Computed values

Crystal & Space group & Case & Theory & Remark & Result \\
\hline
Sr-Zn-Sn compound Sr2Zn5Sn3 & Cmm2 & - & r²SCAN+SOC & - & electronic DOS in a window of about ±0.4 eV centered on the Fermi energy 0.254 states/eV per atom \\
La-Ag-Sn compound La2Ag2Sn3 & P2_1/m & neutral tin monovacancy (6-fold site), 28-atom cell & DFT (r2SCAN) & - & average outward relaxation of the first-neighbor shell around the defect -0.250 Å; max. displacement of host atoms 0.322 Å \\
Sc-Fe-Ir compound Sc2Fe3Ir & R-3m & neutral scandium monovacancy, 24-atom cell, from the pure elements & DFT (r2SCAN) & - & E_f 4.04 eV \\
Y2CuGeBi & P6_3/mmc & neutral yttrium monovacancy, 30-atom cell & DFT (r2SCAN) & - & average outward relaxation of the first-neighbor shell around the defect -0.096 Å; max. displacement of host atoms 0.194 Å \\
barium iridium silver nitride (Ba2IrAgN) & P4/mmm & neutral nitrogen monovacancy, 30-atom cell, from the pure elements & DFT-PBEsol & - & E_f 3.91 eV \\
Ba-Sr-Au compound Ba2SrAu6 & P6/mmm & (10-10) surface, 21.4 Å film & PET-OMAD-S (machine-learned potential) & - & specific surface energy 0.71 J m-2 \\
aluminum indium selenide (AlIn7Se8) & Cm & - & r²SCAN+D3(BJ) & - & crystal density 5.228 g/cc; average nearest-neighbor distance 2.598 Å; cell parameter a 34.50 Å; lattice parameter b 3.980 Å; length of lattice vector c 6.904 Å; conventional-cell β 101.5 degrees \\
LaTe2S & Cmcm & sheet, 2 layers & rVV10 & doubtful & workfunction 4.97 eV \\
Nb2Ni & I4/mcm & (101) surface, 11.4 Å film & hybrid DFT (HSE06) & - & workfunction 4.11 eV \\
Sr-Mg-In compound Sr2MgIn7 & P-4m2 & neutral interstitial carbon atom, 30-atom cell, from the pure elements & DFT (r2SCAN) & - & E_f 3.28 eV \\
Rb2TeCl6 & I4/m & (101) surface, 11.8 Å film & PET-MAD-S 1.6+D3(BJ) (machine-learned potential) & - & specific surface energy 0.16 J m-2 \\
Ca5Sn3H & Fmmm & neutral H vacancy, 36-atom cell, from the pure elements & r²SCAN+SOC & doubtful: it includes the strain energy of another functional's geometry & E_f 0.88 eV \\